First-principles data

hexagonal cadmium selenide(11-20) slab (space group P63mc, no. 186) by HSE06, as a correction to r²SCAN+rVV10 -> HSE06-calculated ionization energy (IE) 6.28 eV, HSE06 electron affinity of the most stable surface 4.74 eV; vs experiment: CdSe (hexagonal, P63mc): electron affinity = 4.95 eV; CdSe (wurtzite, P63mc): ionisation energy = 6.62 eV (photothreshold)
monoclinic CuTaO3(0 0 1) slab (space group C2/m, no. 12) by HSE06, as a correction to r²SCAN+rVV10 (remark: about 0.5 eV more on a face of like energy; a learned potential puts a cut that couldn't be used 0.13 J/m² lower) -> HSE06-calculated ionization energy (IE) 6.20 eV, HSE06 electron affinity of the most stable surface 3.28 eV
monoclinic CuAlTeS(0 1 0) slab (space group Cc, no. 9) by HSE06, as a correction to r²SCAN+rVV10 -> HSE06-calculated ionization energy (IE) 5.90 eV, HSE06 electron affinity of the most stable surface 3.42 eV
orthorhombic NaYHgS3(1 3 0) slab (space group Cmcm, no. 63) by HSE06, as a correction to r²SCAN+rVV10 (remark: the crystal distorts in a learned potential) -> HSE06-calculated ionization energy (IE) 5.59 eV, EA (HSE06) 3.11 eV
Ga4Se3S (space group P63mc), (0001) surface by HSE06, as a correction to r²SCAN+rVV10 (remark: from the mean of two unlike faces) -> HSE06-calculated ionization energy (IE) 5.55 eV, HSE06 electron affinity of the most stable surface 3.77 eV
tetragonal MgZnSi2P4(1 1 0) slab (space group I-4, no. 82) by HSE06, as a correction to r²SCAN+rVV10 (remark: from the mean of two faces 0.5 eV apart) -> HSE06-calculated ionization energy (IE) 5.91 eV, EA (HSE06) 3.92 eV
spinel magnesium orthogermanate(1 0 0) slab, atoms: as cut by HSE06, as a correction to r²SCAN+rVV10 -> HSE06-calculated ionization energy (IE) 8.30 eV, EA (HSE06) 3.02 eV
rhombohedral CdAlBiTe(11-20) slab (space group R3m, no. 160) by HSE06, as a correction to r²SCAN+rVV10 -> HSE06-calculated ionization energy (IE) 4.93 eV, EA (HSE06) 4.05 eV